Relaxed structures from a DFT study of interstitial H near the interface of HfO2 on GaN(0001)

They can include metastable forms and reference structures, such as a clean host or a free molecule. Learned potentials proposed many of the starting structures, and made any amorphous part.

A periodic cell (Ga75H5Hf36N75O73, charge +1), relaxed in r2SCAN:
264
Lattice="11.4785 0 0 -0.4415 11.47 0 0.3635 -0.1144 23.3649" pbc="T T T"
N 6.713 0.413 0.085
N 8.941 2.592 0.065
N 5.778 3.355 0.069
N 2.563 3.968 0.108
N 10.976 4.717 0.136
N 4.89 6.368 0.099
N 1.829 7.018 0.13
N 10.246 7.867 0.085
N 0.992 10.246 0.1
N 0.567 1.579 0.168
N 6.995 8.629 0.195
N 4.16 9.335 0.206
N 8.008 5.627 0.26
N 9.325 10.919 0.324
N 3.665 0.967 0.363
Ga 4.372 4.554 0.713
Ga 0.55 8.424 0.695
Ga 8.811 9.071 0.719
Ga 8.478 0.837 0.783
Ga 10.727 2.902 0.808
Ga 7.543 3.779 0.776
Ga 1.257 5.256 0.798
Ga 9.834 6.102 0.819
Ga 5.837 10.072 0.84
Ga 2.793 10.584 0.761
Ga 5.387 1.611 0.88
Ga 2.243 2.19 0.892
Ga 6.629 6.851 0.934
Ga 3.551 7.592 0.883
Ga -0.341 11.377 0.982
N 8.467 0.754 2.75
N 7.575 3.805 2.748
N 4.445 4.563 2.711
N 0.512 8.383 2.698
N 8.881 9.125 2.718
N 5.378 1.53 2.808
N 2.267 2.247 2.826
N 10.675 2.993 2.779
N 1.356 5.307 2.758
N 9.777 6.092 2.772
N 6.664 6.845 2.838
N 3.577 7.608 2.809
N 5.825 9.965 2.793
N 2.728 10.656 2.753
N -0.375 11.406 2.878
Ga 6.712 0.262 3.427
Ga 3.607 0.967 3.405
Ga 8.901 2.526 3.406
Ga 5.797 3.326 3.393
Ga 2.697 4.049 3.398
Ga 11.083 4.791 3.407
Ga 8.02 5.579 3.423
Ga 4.888 6.322 3.423
Ga 1.796 7.095 3.393
Ga 10.224 7.885 3.376
Ga 7.13 8.654 3.405
Ga 4.056 9.406 3.398
Ga 0.981 10.129 3.419
Ga 9.308 10.902 3.406
Ga 0.502 1.74 3.458
N 10.218 7.874 5.349
N 6.705 0.227 5.372
N 3.604 0.978 5.357
N 0.499 1.752 5.4
N 8.901 2.517 5.373
N 5.808 3.301 5.35
N 2.709 4.053 5.361
N 11.092 4.806 5.374
N 8.014 5.581 5.377
N 4.913 6.341 5.372
N 1.815 7.1 5.358
N 7.133 8.634 5.363
N 4.048 9.392 5.358
N 0.956 10.147 5.375
N 9.326 10.915 5.363
Ga 8.466 0.728 6.009
Ga 5.374 1.503 5.965
Ga 2.278 2.257 5.977
Ga 10.661 3.031 6.03
Ga 7.577 3.795 5.996
Ga 4.478 4.561 5.991
Ga 1.378 5.32 6.002
Ga 9.781 6.095 6.006
Ga 6.681 6.857 6.004
Ga 3.583 7.615 5.993
Ga 0.496 8.37 6.009
Ga 8.893 9.137 6.011
Ga 5.81 9.906 5.993
Ga 2.725 10.663 5.99
Ga 11.098 11.425 5.988
N 11.543 -0.029 7.945
N 5.387 1.487 7.911
N 2.283 2.257 7.927
N 4.493 4.558 7.94
N 5.806 9.894 7.946
N 2.723 10.666 7.942
N 8.471 0.713 7.97
N 10.672 3.035 8.012
N 7.589 3.788 7.955
N 1.382 5.321 7.974
N 9.776 6.092 7.976
N 6.68 6.858 7.972
N 3.581 7.612 7.961
N 0.49 8.371 7.971
N 8.893 9.142 7.971
Ga 3.623 0.99 8.533
Ga 5.813 3.264 8.541
Ga 2.729 4.036 8.54
Ga 6.689 0.201 8.566
Ga 0.537 1.737 8.589
Ga 8.893 2.495 8.582
Ga 11.095 4.838 8.632
Ga 8.005 5.582 8.591
Ga 4.908 6.343 8.593
Ga 1.82 7.109 8.601
Ga 10.2 7.874 8.636
Ga 7.131 8.646 8.626
Ga 4.046 9.395 8.585
Ga 0.947 10.17 8.555
Ga 9.361 10.91 8.62
N 6.696 0.18 10.518
N 3.652 0.998 10.464
N 5.826 3.244 10.479
N 2.761 4.025 10.481
N 4.032 9.402 10.549
N 0.946 10.185 10.494
N 0.572 1.749 10.572
N 8.893 2.468 10.575
N 7.985 5.573 10.555
N 4.882 6.342 10.568
N 1.798 7.107 10.592
N 10.191 7.881 10.595
N 7.123 8.659 10.587
N 9.388 10.913 10.59
N 11.101 4.849 10.652
Ga 8.445 0.637 11.107
Ga 2.376 2.256 11.122
Ga 10.684 3.018 11.061
Ga 7.556 3.775 11.079
Ga 4.52 4.514 11.114
Ga 1.465 5.269 11.126
Ga 0.471 8.442 11.119
Ga 2.712 10.707 11.078
Ga 11.587 -0.041 11.241
Ga 5.404 1.475 11.159
Ga 6.67 6.88 11.152
Ga 3.566 7.643 11.182
Ga 5.775 9.915 11.238
Ga 9.712 6.129 11.293
Ga 8.883 9.145 11.344
O 10.615 2.796 12.922
O 4.769 4.196 12.948
O 2.046 5.253 12.944
H 8.837 9.265 12.895
O 2.518 11.025 12.865
O 5.422 1.241 12.969
O 2.531 2.376 13.027
O 7.543 3.655 12.981
O 6.399 6.878 12.999
O 0.626 8.629 12.998
O 0.338 0.047 13.116
O 8.3 0.528 13.062
O 9.296 6.346 13.066
O 3.382 7.869 13.073
O 5.663 9.886 13.118
Hf 8.797 2.32 13.835
Hf 1.53 7.042 13.88
Hf 0.714 1.882 13.969
Hf 6.374 5.074 14.068
Hf 3.939 0.833 14.156
Hf 5.105 8.005 14.196
H 10.225 4.134 14.259
Hf 3.296 4.317 14.339
Hf 1.257 10.185 14.343
Hf 6.824 10.967 14.542
O 4.672 6.038 14.62
O 11.429 5.995 14.679
O 9.436 4.123 14.834
Hf 9.437 6.372 15.008
O 6.813 8.945 15.008
O 1.886 0.788 15.157
O 1.44 3.412 15.178
O 3.135 10.469 15.158
O 10.473 1.763 15.307
O 2.397 5.902 15.423
O 5.647 0.416 15.535
O 7.848 1.931 15.543
O 3.955 2.518 15.453
O 7.489 6.13 15.519
O 1.484 8.284 15.468
O 5.984 4.08 15.771
O -0.133 10.16 15.808
O 8.503 10.783 15.827
O 4.289 8.39 16.127
O 9.68 8.034 16.21
Hf 0.666 4.957 16.33
Hf 10.725 0.174 16.66
Hf 5.991 2.244 16.723
Hf 7.849 8.961 16.712
O 9.894 5.305 16.84
Hf 9.344 3.085 16.866
Hf 4.204 10.407 16.874
Hf 2.515 2.21 17.044
Hf 2.971 7.134 16.99
Hf 0.01 8.609 17.22
O 6.223 10.18 17.165
O 4.644 5.868 17.299
O 2.401 4.343 17.355
Hf 6.673 5.466 17.422
O 0.823 1.215 17.537
O 0.7 6.608 17.494
O 7.543 3.488 17.576
O 11.323 3.611 17.581
O 3.554 0.527 17.703
O 6.954 7.507 17.842
O 2.037 8.921 17.864
O 9.774 1.459 18.004
O 4.422 2.845 18.09
O 10.61 10.216 18.2
O 6.119 0.942 18.355
O 8.183 9.626 18.695
Hf 3.806 4.749 18.798
Hf 10.323 5.618 18.839
O 8.363 5.786 18.865
O 4.41 9.86 18.861
O 3.054 6.734 19.047
O 10.389 7.658 19.087
Hf 11.526 2.286 19.195
O 5.845 4.86 19.241
Hf 6.363 10.604 19.205
O 2.122 2.716 19.308
Hf 4.311 1.169 19.643
O 10.063 3.723 19.645
Hf 7.899 7.606 19.716
Hf 2.841 8.938 19.722
Hf 9.633 10.507 19.975
O 11.394 0.585 20.299
O 6.419 8.921 20.429
O 2.335 10.731 20.361
O 8.348 0.198 20.456
O 5.53 2.527 20.69
O 1.362 5.118 20.724
O 5.696 0.083 20.761
O 1.332 7.899 20.831
O 3.893 4.718 20.952
O 9.027 8.753 20.999
O 10.053 5.91 21.064
O 3.988 7.925 21.115
Hf 6.141 4.438 21.158
O 6.883 6.474 21.169
O 11.155 9.879 21.242
O 2.953 1.501 21.327
O 11.67 2.862 21.288
O 7.917 3.44 21.267
Hf 10.825 7.834 21.296
Hf 2.132 3.356 21.45
Hf 2.62 6.447 21.426
Hf 7.08 1.38 21.526
Hf 1.431 -0.044 21.624
Hf 9.983 3.934 21.676
Hf 5.766 8.028 22.067
H 8.27 5.751 22.633
H 3.992 0.956 22.71
H 9.79 10.809 22.677

A periodic cell (Ga75H5Hf36N75O73, charge +1), relaxed in r2SCAN:
264
Lattice="11.4785 0 0 -0.4415 11.47 0 0.3635 -0.1144 23.3649" pbc="T T T"
N 6.717 0.416 0.071
N 8.948 2.602 0.07
N 5.776 3.374 0.069
N 2.563 3.974 0.11
N 10.979 4.725 0.141
N 4.893 6.374 0.106
N 1.835 7.022 0.127
N 10.251 7.87 0.095
N 0.998 10.251 0.103
N 0.566 1.586 0.173
N 7 8.634 0.2
N 4.166 9.343 0.206
N 8.012 5.637 0.263
N 9.328 10.923 0.315
N 3.671 0.972 0.36
Ga 4.37 4.566 0.708
Ga 0.559 8.428 0.687
Ga 8.814 9.075 0.708
Ga 8.483 0.842 0.765
Ga 10.731 2.912 0.8
Ga 7.546 3.786 0.763
Ga 1.26 5.263 0.789
Ga 9.837 6.106 0.816
Ga 5.84 10.077 0.833
Ga 2.8 10.59 0.756
Ga 5.394 1.623 0.86
Ga 2.247 2.195 0.88
Ga 6.628 6.858 0.932
Ga 3.555 7.601 0.872
Ga -0.339 11.38 0.973
N 8.467 0.757 2.737
N 7.572 3.813 2.74
N 4.445 4.572 2.71
N 0.514 8.391 2.695
N 8.88 9.134 2.713
N 5.38 1.537 2.795
N 2.271 2.25 2.819
N 10.677 3.001 2.787
N 1.356 5.315 2.764
N 9.777 6.099 2.782
N 6.661 6.855 2.839
N 3.579 7.618 2.805
N 5.826 9.972 2.79
N 2.729 10.662 2.752
N -0.376 11.407 2.872
Ga 6.711 0.269 3.416
Ga 3.612 0.972 3.395
Ga 0.509 1.737 3.437
Ga 8.893 2.529 3.382
Ga 5.795 3.331 3.381
Ga 2.702 4.05 3.379
Ga 11.083 4.798 3.397
Ga 8.01 5.585 3.406
Ga 4.886 6.332 3.416
Ga 1.799 7.11 3.378
Ga 10.225 7.902 3.36
Ga 7.13 8.664 3.401
Ga 4.058 9.415 3.392
Ga 0.983 10.136 3.413
Ga 9.306 10.909 3.398
N 5.805 3.305 5.341
N 2.716 4.052 5.346
N 10.216 7.897 5.341
N 6.7 0.234 5.362
N 3.603 0.984 5.351
N 0.506 1.743 5.385
N 8.885 2.518 5.355
N 11.09 4.814 5.406
N 7.997 5.59 5.365
N 4.906 6.351 5.368
N 1.816 7.119 5.35
N 7.131 8.645 5.364
N 4.047 9.402 5.355
N 0.954 10.151 5.373
N 9.323 10.924 5.359
Ga 1.419 5.338 5.944
Ga 9.747 6.133 5.947
Ga 8.455 0.727 6.004
Ga 5.372 1.507 5.962
Ga 2.281 2.26 5.97
Ga 10.647 2.993 5.96
Ga 7.568 3.801 5.984
Ga 4.482 4.568 5.982
Ga 6.669 6.873 6.002
Ga 3.586 7.631 5.992
Ga 0.493 8.38 6.012
Ga 8.886 9.154 6.019
Ga 5.806 9.918 5.993
Ga 2.723 10.669 5.988
Ga 11.094 11.421 5.988
N 11.532 -0.025 7.946
N 5.383 1.493 7.905
N 2.277 2.266 7.919
N 7.583 3.8 7.94
N 4.485 4.569 7.928
N 5.8 9.91 7.945
N 2.712 10.669 7.938
N 8.464 0.719 7.96
N 10.661 3.011 7.98
N 1.405 5.333 7.961
N 9.755 6.115 7.96
N 6.672 6.873 7.968
N 3.573 7.623 7.958
N 0.479 8.373 7.978
N 8.892 9.152 7.983
Ga 11.092 4.825 8.181
Ga 3.619 0.991 8.531
Ga 5.801 3.272 8.533
Ga 6.686 0.213 8.584
Ga 0.544 1.729 8.591
Ga 8.868 2.496 8.577
Ga 2.741 4.03 8.555
Ga 7.983 5.589 8.591
Ga 4.898 6.352 8.594
Ga 1.82 7.131 8.616
Ga 7.12 8.665 8.635
Ga 4.043 9.408 8.593
Ga 0.939 10.177 8.567
Ga 9.349 10.929 8.644
Ga 10.194 7.89 8.661
N 6.696 0.208 10.53
N 3.636 1.002 10.451
N 8.89 2.49 10.537
N 5.812 3.259 10.458
N 2.767 4.029 10.49
N 7.972 5.592 10.539
N 4.03 9.419 10.547
N 0.927 10.188 10.502
N 0.559 1.765 10.556
N 4.866 6.353 10.559
N 1.797 7.115 10.592
N 10.173 7.88 10.622
N 7.11 8.688 10.588
N 9.372 10.946 10.611
Ga 2.367 2.253 11.136
Ga 10.653 2.966 11.106
Ga 7.543 3.781 11.062
Ga 6.643 6.908 11.142
Ga 0.463 8.443 11.144
Ga 2.702 10.713 11.087
Ga 8.43 0.672 11.19
Ga 5.387 1.494 11.156
Ga 4.537 4.529 11.152
Ga 1.561 5.3 11.21
Ga 3.571 7.667 11.2
Ga 11.577 -0.031 11.274
N 11.12 4.871 11.339
Ga 5.764 9.951 11.282
Ga 9.609 6.196 11.392
Ga 8.862 9.182 11.355
H 11.11 4.768 12.366
O 10.565 2.677 12.947
O 7.539 3.662 12.919
H 8.855 9.251 12.905
O 2.506 10.999 12.869
O 5.348 1.3 12.954
O 2.491 2.334 13.01
O 4.86 4.25 12.969
O 2.197 5.283 12.991
O 6.379 6.918 12.974
O 0.617 8.604 13.01
O 0.341 0.062 13.137
O 8.282 0.605 13.107
O 9.085 6.254 13.15
O 3.385 7.885 13.078
O 5.632 9.942 13.138
Hf 1.563 7.04 13.911
Hf 0.714 1.919 14.015
Hf 8.797 2.444 13.956
Hf 6.543 5.139 14.086
Hf 3.915 0.819 14.159
Hf 5.128 8.057 14.195
Hf 3.475 4.385 14.43
Hf 1.227 10.184 14.352
O 11.441 5.938 14.625
O 4.762 6.065 14.648
Hf 6.881 11.067 14.659
O 6.822 8.991 14.971
O 8.912 4.115 15.073
Hf 9.449 6.199 15.072
O 1.88 0.794 15.177
O 1.518 3.419 15.181
O 3.085 10.439 15.171
O 10.453 1.855 15.403
O 5.56 0.39 15.538
O 3.991 2.516 15.472
O 2.439 5.932 15.452
O 1.453 8.274 15.491
O 7.747 1.684 15.555
O 7.452 6.352 15.622
O 6.009 4.103 15.735
O -0.147 10.161 15.819
O 8.555 10.704 15.873
O 4.293 8.387 16.131
Hf 0.716 4.931 16.32
O 9.704 7.937 16.257
Hf 10.7 0.172 16.689
Hf 5.991 2.228 16.696
Hf 7.822 8.815 16.664
Hf 9.366 3.14 16.941
O 10.017 5.242 16.863
Hf 4.198 10.402 16.857
Hf 2.984 7.143 17.028
Hf 2.512 2.2 17.051
O 6.25 10.179 17.11
Hf 0.008 8.6 17.213
O 4.641 5.848 17.311
O 2.441 4.336 17.353
Hf 6.663 5.469 17.43
O 0.725 6.585 17.508
O 0.845 1.177 17.567
O 7.515 3.467 17.579
O 11.421 3.572 17.589
O 3.547 0.512 17.714
O 6.86 7.513 17.933
O 2.049 8.909 17.883
O 9.793 1.433 18.061
O 4.431 2.83 18.107
O 10.639 10.213 18.212
O 6.108 0.913 18.338
O 8.205 9.57 18.662
Hf 3.821 4.723 18.808
O 8.443 5.831 18.786
O 4.44 9.823 18.839
Hf 10.424 5.649 18.86
O 3.073 6.722 19.083
O 10.475 7.676 19.122
Hf 11.53 2.258 19.193
Hf 6.387 10.571 19.151
O 2.14 2.718 19.322
O 5.862 4.862 19.26
Hf 4.318 1.153 19.626
O 10.065 3.732 19.601
Hf 7.91 7.592 19.721
Hf 2.863 8.947 19.728
Hf 9.644 10.486 19.959
O 11.4 0.575 20.33
O 8.357 0.172 20.424
O 6.445 8.935 20.446
O 2.361 10.745 20.354
O 5.708 0.059 20.734
O 5.542 2.511 20.691
O 1.352 5.128 20.705
O 1.357 7.913 20.848
O 3.893 4.7 20.963
O 9.043 8.748 21.001
O 10.062 5.909 21.057
O 4.003 7.928 21.126
Hf 6.147 4.414 21.17
O 6.897 6.463 21.176
O 11.17 9.873 21.248
O 2.952 1.502 21.343
O 11.662 2.871 21.28
O 7.929 3.425 21.259
Hf 10.848 7.843 21.298
Hf 2.131 3.354 21.433
Hf 2.633 6.443 21.406
Hf 7.086 1.337 21.487
Hf 1.444 -0.046 21.618
Hf 9.976 3.934 21.645
Hf 5.783 8.03 22.056
H 8.274 5.764 22.637
H 3.989 0.96 22.706
H 9.8 10.81 22.669

A periodic cell (Ga75H5Hf36N75O73, net moment 1 μB), relaxed in r2SCAN:
264
Lattice="11.4785 0 0 -0.4415 11.47 0 0.3635 -0.1144 23.3649" pbc="T T T"
N 6.708 0.408 0.08
N 8.941 2.588 0.074
N 5.769 3.357 0.074
N 2.558 3.96 0.106
N 10.972 4.71 0.142
N 4.887 6.359 0.1
N 1.822 7.011 0.121
N 10.238 7.862 0.098
N 0.988 10.239 0.102
N 0.561 1.572 0.175
N 6.987 8.621 0.199
N 4.155 9.331 0.202
N 8.003 5.622 0.262
N 9.318 10.913 0.319
N 3.663 0.961 0.365
Ga 4.362 4.55 0.716
Ga 0.547 8.416 0.696
Ga 8.802 9.067 0.717
Ga 8.473 0.831 0.779
Ga 10.728 2.896 0.814
Ga 7.536 3.774 0.778
Ga 1.255 5.249 0.793
Ga 9.828 6.095 0.82
Ga 5.829 10.065 0.835
Ga 2.791 10.579 0.76
Ga 5.384 1.609 0.875
Ga 2.238 2.183 0.889
Ga 6.621 6.845 0.935
Ga 3.546 7.588 0.871
Ga -0.348 11.37 0.98
N 8.46 0.751 2.745
N 7.566 3.803 2.748
N 4.437 4.56 2.711
N 0.507 8.381 2.696
N 8.873 9.125 2.716
N 5.372 1.53 2.805
N 2.262 2.244 2.823
N 10.67 2.989 2.782
N 1.352 5.305 2.753
N 9.769 6.089 2.772
N 6.657 6.843 2.839
N 3.572 7.607 2.801
N 5.817 9.965 2.79
N 2.723 10.655 2.752
N -0.383 11.401 2.875
Ga 6.704 0.261 3.426
Ga 3.601 0.966 3.407
Ga 8.893 2.523 3.403
Ga 5.788 3.324 3.395
Ga 2.69 4.045 3.397
Ga 11.078 4.789 3.403
Ga 8.012 5.576 3.422
Ga 4.88 6.32 3.421
Ga 1.792 7.093 3.388
Ga 10.217 7.884 3.372
Ga 7.121 8.653 3.403
Ga 4.049 9.405 3.397
Ga 0.976 10.128 3.417
Ga 9.301 10.902 3.405
Ga 0.5 1.734 3.457
N 1.812 7.102 5.348
N 10.21 7.878 5.342
N 6.695 0.231 5.369
N 3.596 0.982 5.358
N 0.497 1.747 5.395
N 8.889 2.517 5.365
N 5.796 3.302 5.351
N 2.703 4.052 5.353
N 11.086 4.805 5.365
N 8.004 5.582 5.374
N 4.904 6.34 5.367
N 7.123 8.638 5.36
N 4.041 9.396 5.354
N 0.95 10.151 5.369
N 9.319 10.919 5.358
Ga 8.457 0.728 6.01
Ga 5.365 1.504 5.972
Ga 2.271 2.263 5.988
Ga 10.653 3.025 6.016
Ga 7.565 3.794 5.993
Ga 4.464 4.562 5.999
Ga 1.376 5.321 5.993
Ga 9.774 6.096 5.995
Ga 6.669 6.861 6
Ga 3.58 7.618 5.991
Ga 0.493 8.373 6
Ga 8.884 9.142 6.009
Ga 5.802 9.912 5.996
Ga 2.716 10.666 5.995
Ga 11.09 11.424 5.994
N 11.531 -0.03 7.947
N 5.376 1.491 7.914
N 2.274 2.271 7.936
N 7.572 3.79 7.949
N 4.473 4.564 7.946
N 1.38 5.328 7.95
N 3.585 7.62 7.949
N 5.799 9.907 7.946
N 2.711 10.674 7.942
N 8.46 0.716 7.964
N 10.662 3.022 7.981
N 9.77 6.096 7.96
N 6.667 6.867 7.964
N 0.49 8.377 7.952
N 8.883 9.153 7.966
Ga 3.61 0.998 8.545
Ga 5.791 3.27 8.548
Ga 6.684 0.212 8.583
Ga 0.527 1.738 8.593
Ga 8.887 2.497 8.576
Ga 2.708 4.054 8.58
Ga 11.1 4.822 8.591
Ga 7.992 5.588 8.564
Ga 4.899 6.346 8.603
Ga 1.821 7.113 8.591
Ga 10.202 7.888 8.606
Ga 7.12 8.655 8.626
Ga 4.038 9.405 8.588
Ga 0.936 10.169 8.568
Ga 9.348 10.921 8.635
N 6.693 0.203 10.53
N 3.632 1.011 10.472
N 8.88 2.474 10.55
N 5.793 3.259 10.479
N 2.713 4.069 10.521
N 7.972 5.586 10.528
N 4.03 9.425 10.542
N 0.926 10.178 10.501
N 0.556 1.747 10.57
N 11.085 4.817 10.572
N 4.882 6.347 10.579
N 1.824 7.132 10.551
N 10.186 7.893 10.563
N 7.11 8.67 10.582
N 9.369 10.926 10.605
Ga 7.539 3.776 11.048
Ga 2.355 2.28 11.133
Ga 10.665 3.011 11.061
Ga 9.731 6.11 11.115
Ga 6.661 6.889 11.149
Ga 0.476 8.412 11.145
Ga 2.692 10.713 11.084
Ga 8.435 0.665 11.162
Ga 5.386 1.487 11.174
Ga 4.487 4.526 11.159
Ga 1.393 5.345 11.235
Ga 3.57 7.663 11.177
Ga 11.578 -0.039 11.26
Ga 8.876 9.152 11.327
Ga 5.767 9.94 11.255
O 10.61 2.822 12.928
O 7.558 3.705 12.919
H 8.867 9.18 12.884
O 2.506 11.007 12.873
O 5.393 1.248 12.982
O 2.518 2.339 13.033
O 4.839 4.185 12.983
O 2.216 5.208 12.995
O 9.564 6.146 13.025
O 6.512 6.862 13.014
O 0.663 8.68 13.002
O 0.325 0.083 13.132
O 8.317 0.618 13.09
H 10.539 6.007 13.139
O 3.408 7.86 13.065
O 5.66 9.91 13.116
Hf 1.531 7.002 13.823
Hf 8.836 2.466 13.91
Hf 0.71 1.925 13.984
Hf 6.43 5.056 14.098
Hf 3.911 0.811 14.161
Hf 5.152 8.024 14.175
Hf 1.226 10.175 14.348
Hf 3.385 4.348 14.406
O 4.715 6.049 14.612
Hf 6.867 11.091 14.601
O 11.411 5.974 14.748
O 6.806 9.014 14.988
O 8.941 4.103 15.077
O 1.861 0.8 15.179
O 1.492 3.402 15.218
Hf 9.409 6.178 15.182
O 3.078 10.446 15.182
O 10.448 1.839 15.367
O 7.737 1.719 15.515
O 3.989 2.49 15.485
O 2.402 5.907 15.452
O 1.419 8.254 15.478
O 5.571 0.368 15.551
O 7.423 6.305 15.572
O 5.993 4.091 15.796
O 11.293 10.144 15.791
O 8.527 10.742 15.866
O 4.3 8.382 16.1
O 9.665 7.932 16.267
Hf 0.703 4.935 16.357
Hf 10.711 0.176 16.669
Hf 5.983 2.206 16.706
Hf 7.809 8.889 16.68
Hf 9.334 3.109 16.927
O 9.928 5.261 16.905
Hf 4.188 10.391 16.866
Hf 2.512 2.189 17.044
Hf 2.976 7.153 16.977
Hf 0.007 8.593 17.174
O 6.223 10.16 17.166
O 4.637 5.856 17.303
O 2.415 4.321 17.382
Hf 6.657 5.453 17.45
O 0.824 1.198 17.558
O 7.51 3.442 17.6
O 11.347 3.599 17.617
O 0.673 6.583 17.55
O 3.54 0.505 17.718
O 6.911 7.496 17.904
O 2.045 8.914 17.853
O 9.778 1.415 18.045
O 4.417 2.832 18.116
O 10.636 10.199 18.197
O 6.098 0.915 18.352
O 8.192 9.593 18.68
Hf 3.805 4.745 18.806
Hf 10.387 5.615 18.908
O 8.403 5.779 18.855
O 4.415 9.822 18.856
O 3.059 6.736 19.05
Hf 11.521 2.256 19.204
O 10.352 7.648 19.151
Hf 6.366 10.574 19.188
O 2.128 2.679 19.328
O 5.845 4.864 19.261
Hf 4.304 1.169 19.628
O 10.048 3.699 19.653
Hf 7.93 7.592 19.713
Hf 2.84 8.928 19.714
Hf 9.636 10.489 19.956
O 11.385 0.573 20.328
O 8.344 0.179 20.443
O 6.431 8.913 20.436
O 2.332 10.72 20.358
O 5.529 2.52 20.695
O 1.36 5.102 20.669
O 5.69 0.068 20.751
O 1.32 7.886 20.825
O 3.886 4.71 20.962
O 9.018 8.769 21.029
O 10.072 5.887 21.09
O 3.981 7.912 21.123
Hf 6.14 4.423 21.177
O 6.898 6.46 21.177
O 11.163 9.869 21.239
O 2.951 1.486 21.347
O 11.67 2.859 21.298
O 7.912 3.424 21.277
Hf 10.816 7.844 21.31
Hf 2.134 3.342 21.434
Hf 2.606 6.437 21.407
Hf 7.072 1.349 21.507
Hf 1.434 -0.055 21.625
Hf 9.974 3.909 21.687
Hf 5.772 8.014 22.053
H 8.263 5.746 22.636
H 3.985 0.95 22.711
H 9.781 10.802 22.672
